At the HSE06 hybrid DFT level, a Si dangling bond (backed by two O and one Si) near the interface of SiO2 on Si(110) (1.4 Å into the amorphous SiO2 from interface 1, total charge 0, reaction: Si• + H2 → Si-H + H) (remark: one path at one site in one model; the released atom ends up bonded, not free; this method missed its lab check) shows an energy of the initial state relative to the neutral dangling bond alone and H2 in the gas of 0.16 eV, an energy of the transition state relative to the neutral dangling bond alone and H2 in the gas of 1.00 eV, an energy of the final state relative to the neutral dangling bond alone and H2 in the gas of 0.18 eV and a reaction energy from separated reactants to separated products of 0.72 eV.
At the RPBE level, a Ga dangling bond (backed by three N) near the interface of Al2SiO5 on GaN(0001) (0.9 Å into the GaN from interface 1, the Ga face, (0001), of GaN against Al2SiO5, total charge 0, reaction: Ga• + H2 → Ga-H + H) (remark: one path at one site in one model; the released atom ends up bonded, not free; not checked against measurements) shows an energy of the initial state relative to the neutral dangling bond alone and H2 in the gas of 1.46 eV, an energy of the transition state relative to the neutral dangling bond alone and H2 in the gas of 2.13 eV and a reaction energy from separated reactants to separated products of 1.75 eV.
At the RPBE level, a dangling bond of N3≡Ga• type near the GaN(1-100)/Si3N4 interface (0.7 Å into the GaN from interface 1, total charge 0, reaction: Ga• + H2 → Ga-H + H) (remark: one path at one site in one model; not checked against measurements) shows an energy of the initial state relative to the neutral dangling bond alone and H2 in the gas of 1.00 eV and a reaction energy from separated reactants to separated products of 1.90 eV.
According to r2SCAN meta-GGA, a Si₂Ge-back-bonded Ge dangling bond near the interface of SiO2 with strain-free Si0.5Ge0.5(001) (0.9 Å into the Si0.5Ge0.5 from interface 1, total charge 0, reaction: Ge• + H2 → Ge-H + H) (remark: one path at one site in one model; the released atom ends up bonded, not free; the same calculation in HSE06 missed its lab check) has an energy of the initial state relative to the neutral dangling bond alone and H2 in the gas of 0.00 eV, an energy of the transition state relative to the neutral dangling bond alone and H2 in the gas of 1.37 eV, an energy of the final state relative to the neutral dangling bond alone and H2 in the gas of 0.17 eV and a reaction energy from separated reactants to separated products of 1.37 eV.
At the HISS level, an N dangling bond bonded to three Ga, close to the interface of SiO2 on polar GaN faces (0.8 Å into the GaN from interface 2, the N face, (000-1), of GaN against SiO2, total charge 0, reaction: N• + H2 → N-H + H) (remark: one path at one site in one model; the reactants have a lower arrangement; not checked against measurements) shows an energy of the initial state relative to the neutral dangling bond alone and H2 in the gas of 0.58 eV.
At the r2SCAN+rVV10 level, a Si dangling bond (backed by three Si) near the interface of HfO2/SiO2 on Si(001) (model 2) (0.6 Å into the Si from interface 1, the upper (001) face of Si against SiO2, total charge 0, reaction: Si• + H2 → Si-H + H) (remark: one path at one site in one model; the same calculation in HSE06 missed its lab check) shows an energy of the initial state relative to the neutral dangling bond alone and H2 in the gas of -0.14 eV, an energy of the transition state relative to the neutral dangling bond alone and H2 in the gas of 1.02 eV and a reaction energy from separated reactants to separated products of 1.18 eV.
According to r2SCAN meta-GGA, near-interface trivalent silicon (two Si back bonds, one O back bond), Al2O3 on Si(001) (0.6 Å into the Si from interface 1, the upper (001) face of Si against Al2O3, total charge 0, reaction: Si• + H2 → Si-H + H) (remark: one path at one site in one model; the released atom ends up bonded, not free; may include a change elsewhere in the stack; the same calculation in HSE06 missed its lab check) has an energy of the initial state relative to the neutral dangling bond alone and H2 in the gas of 0.13 eV, an energy of the transition state relative to the neutral dangling bond alone and H2 in the gas of 0.97 eV and a reaction energy from separated reactants to separated products of 1.24 eV.
According to r2SCAN meta-GGA, a germanium dangling bond back-bonded to three germanium atoms near the interface of GeO2 with Ge(001) (0.9 Å into the Ge from interface 1, total charge 0, reaction: Ge• + H2 → Ge-H + H) (remark: one path at one site in one model; not checked against measurements) has an energy of the initial state relative to the neutral dangling bond alone and H2 in the gas of 0.08 eV, an energy of the transition state relative to the neutral dangling bond alone and H2 in the gas of 1.56 eV and a reaction energy from separated reactants to separated products of 1.62 eV.
According to LC-ωPBE, a Si dangling bond with threefold C back-bonding near the nitrided SiO2/4H-SiC interfaces on the polar c-plane faces (0.7 Å into the 4H-SiC from interface 1, the Si face, (0001), of 4H-SiC against nitrided SiO2, total charge 0, reaction: Si• + H2 → Si-H + H) (remark: one path at one site in one model; the same calculation in HSE06 missed its lab check) has an energy of the initial state relative to the neutral dangling bond alone and H2 in the gas of 0.23 eV, an energy of the transition state relative to the neutral dangling bond alone and H2 in the gas of 0.80 eV and a reaction energy from separated reactants to separated products of 0.57 eV.
According to r2SCAN+rVV10, a C dangling bond (backed by three Si) near the interface of Al2O3 on 4H-SiC(0001) (1.0 Å into the 4H-SiC from interface 2, the C face, (000-1), of 4H-SiC against Al2O3, total charge 0, reaction: among the atoms of C• + H2, a step that breaks C-H and Al-H and forms C-H, Al-H and Al-H) (remark: one path at one site in one model; an end point may not be fully relaxed; the path dips below its start; the same calculation in HSE06 missed its lab check) has an energy of the initial state relative to the neutral dangling bond alone and H2 in the gas of 1.30 eV.
According to HSE06 hybrid DFT, an N(Si)2(Ga) dangling-bond defect near the interfaces of Si3N4 with the polar faces of Al0.25Ga0.75N (1.1 Å into the amorphous Si3N4 from interface 1, the metal face, (0001), of Al0.25Ga0.75N against Si3N4, total charge 0, reaction: N• + H2 → N-H + H) (remark: one path at one site in one model; the released atom ends up bonded, not free; not checked against measurements) has an energy of the initial state relative to the neutral dangling bond alone and H2 in the gas of 1.85 eV, an energy of the transition state relative to the neutral dangling bond alone and H2 in the gas of 2.03 eV, an energy of the final state relative to the neutral dangling bond alone and H2 in the gas of -0.01 eV and a reaction energy from separated reactants to separated products of 0.34 eV.
According to HSE06 hybrid DFT, near-interface trivalent germanium (two Ge back bonds, one O back bond), Al2O3 on Ge(001) (0.9 Å into the Ge from interface 1, the upper (001) face of Ge against Al2O3, total charge 0, reaction: Ge• + H2 → Ge-H + H) (remark: one path at one site in one model; the released atom ends up bonded, not free; not checked against measurements) has an energy of the initial state relative to the neutral dangling bond alone and H2 in the gas of 0.13 eV, an energy of the transition state relative to the neutral dangling bond alone and H2 in the gas of 0.82 eV and a reaction energy from separated reactants to separated products of 1.43 eV.
At the LC-ωPBE level, a Si dangling bond (backed by two Si and one Ge, a centre of the Pb family) near the interface of SiO2 layer on Si0.75Ge0.25(001) strained to match silicon in-plane (0.9 Å into the Si0.75Ge0.25 from interface 1, total charge 0, reaction: Si• + H2 → Si-H + H) (remark: one path at one site in one model; the released atom ends up bonded, not free; the same calculation in HSE06 missed its lab check) shows an energy of the initial state relative to the neutral dangling bond alone and H2 in the gas of 0.12 eV, an energy of the transition state relative to the neutral dangling bond alone and H2 in the gas of 1.11 eV and a reaction energy from separated reactants to separated products of 0.94 eV.
At the RPBE level, an N dangling bond bonded to three Ga, close to the interface of SiO2 on polar Al0.25Ga0.75N faces (1.0 Å into the Al0.25Ga0.75N from interface 2, the N face, (000-1), of Al0.25Ga0.75N against SiO2, total charge 0, reaction: N• + H2 → N-H + H) (remark: one path at one site in one model; not checked against measurements) shows an energy of the initial state relative to the neutral dangling bond alone and H2 in the gas of 1.08 eV, an energy of the transition state relative to the neutral dangling bond alone and H2 in the gas of 1.36 eV, an energy of the final state relative to the neutral dangling bond alone and H2 in the gas of 0.67 eV and a reaction energy from separated reactants to separated products of 0.24 eV.
According to r2SCAN+rVV10, a Si dangling bond (backed by one Ge, one O and one Si) near the interface of HfO2/SiO2 on Si0.75Ge0.25(001) strained to Si (0.6 Å into the Si0.75Ge0.25 from interface 1, the upper (001) face of Si0.75Ge0.25 against SiO2, total charge 0, reaction: Si• + H2 → Si-H + H) (remark: one path at one site in one model; the released atom ends up bonded, not free; the same calculation in HSE06 missed its lab check) has an energy of the initial state relative to the neutral dangling bond alone and H2 in the gas of -0.01 eV, an energy of the transition state relative to the neutral dangling bond alone and H2 in the gas of 0.79 eV and a reaction energy from separated reactants to separated products of 1.10 eV.
According to r2SCAN+rVV10, a near-interface N-Ga3 dangling bond for HfO2 on GaN(0001) (1.1 Å into the GaN from interface 2, the N face, (000-1), of GaN against HfO2, total charge 0, reaction: N• + H2 → N-H + H) (remark: one path at one site in one model; the start is hardly a minimum; the released atom ends up bonded, not free; not checked against measurements) has an energy of the initial state relative to the neutral dangling bond alone and H2 in the gas of 0.57 eV.